First-principles data

At the PBEsol level, Zn diffusing interstitially in β-CSi (path: the lowest for long-range travel, charge +2) (remark: not checked against measurements) shows a lowest eigenvalue of the saddle-point elastic dipole tensor relative to the orientation-averaged ground state (positive for lattice expansion) of -6.6 eV, a middle principal value of the elastic dipole difference between the transition state and the orientational average of the ground state, positive for expansion of 5.7 eV and a highest principal value of the activation elastic dipole tensor (saddle point minus orientation-averaged ground state, positive for expansion) of 5.7 eV.
According to r2SCAN, Ge diffusing interstitially in Si-I (path: the lowest for long-range travel, charge 0) (remark: a rival form or path lies close; this method missed its lab check) has a lowest eigenvalue of the saddle-point elastic dipole tensor relative to the orientation-averaged ground state (positive for lattice expansion) of -3.6 eV, a middle principal value of the elastic dipole difference between the transition state and the orientational average of the ground state, positive for expansion of -0.5 eV and a highest principal value of the activation elastic dipole tensor (saddle point minus orientation-averaged ground state, positive for expansion) of 7.7 eV.
According to HSE06, Pt diffusing interstitially in alpha-quartz O2Si (P3221) (path: the lowest for long-range travel along one line, charge 0) (remark: a rival form or path lies close; not checked against measurements) has a lowest eigenvalue of the saddle-point elastic dipole tensor relative to the orientation-averaged ground state (positive for lattice expansion) of -3.1 eV, a middle principal value of the elastic dipole difference between the transition state and the orientational average of the ground state, positive for expansion of -0.2 eV and a highest principal value of the activation elastic dipole tensor (saddle point minus orientation-averaged ground state, positive for expansion) of 2.1 eV.
According to r2SCAN, diffusion of O-site S via O vacancies in monoclinic O2Zr (P21/c) (path: the lowest for long-range travel within one plane, charge +2) (remark: a rival form or path lies close; not checked against measurements) has a lowest eigenvalue of the saddle-point elastic dipole tensor relative to the orientation-averaged ground state (positive for lattice expansion) of -0.9 eV, a middle principal value of the elastic dipole difference between the transition state and the orientational average of the ground state, positive for expansion of 4.4 eV and a highest principal value of the activation elastic dipole tensor (saddle point minus orientation-averaged ground state, positive for expansion) of 11.3 eV.
According to PBEsol, diffusion of C-site Si via C vacancies in diamond (C) (path: the lowest for long-range travel, charge -2) (remark: the same calculation in r2SCAN missed its lab check) has a lowest eigenvalue of the saddle-point elastic dipole tensor relative to the orientation-averaged ground state (positive for lattice expansion) of -25.8 eV, a middle principal value of the elastic dipole difference between the transition state and the orientational average of the ground state, positive for expansion of 20.7 eV and a highest principal value of the activation elastic dipole tensor (saddle point minus orientation-averaged ground state, positive for expansion) of 31.8 eV.
According to RPBE, C diffusing interstitially in MnP-type NiSi (Pnma) (path: the lowest for long-range travel along one line) (remark: a rival form or path lies close; not checked against measurements) has a lowest eigenvalue of the saddle-point elastic dipole tensor relative to the orientation-averaged ground state (positive for lattice expansion) of -5.3 eV, a middle principal value of the elastic dipole difference between the transition state and the orientational average of the ground state, positive for expansion of -2.0 eV and a highest principal value of the activation elastic dipole tensor (saddle point minus orientation-averaged ground state, positive for expansion) of 13.0 eV.
According to PBEsol, Zr diffusing interstitially in polar orthorhombic HfO2 (Pca21) (path: the lowest for long-range travel along one line, charge +4) (remark: depends on the cell's size; a rival form or path lies close; not checked against measurements) has a lowest eigenvalue of the saddle-point elastic dipole tensor relative to the orientation-averaged ground state (positive for lattice expansion) of -11.2 eV, a middle principal value of the elastic dipole difference between the transition state and the orientational average of the ground state, positive for expansion of -3.6 eV and a highest principal value of the activation elastic dipole tensor (saddle point minus orientation-averaged ground state, positive for expansion) of 11.1 eV.
According to r2SCAN, H diffusing interstitially in alpha-Ge (path: the lowest for long-range travel, charge -1) (remark: this method missed its lab check) has a lowest eigenvalue of the saddle-point elastic dipole tensor relative to the orientation-averaged ground state (positive for lattice expansion) of -3.2 eV, a middle principal value of the elastic dipole difference between the transition state and the orientational average of the ground state, positive for expansion of 1.9 eV and a highest principal value of the activation elastic dipole tensor (saddle point minus orientation-averaged ground state, positive for expansion) of 1.9 eV.